Q: What does DFT (PBE) give for Cs2PtAuH6 [Fm-3m]?
A: The electronic DOS in a window of about ±0.2 eV centered on the Fermi energy is 0.174 states/eV per atom.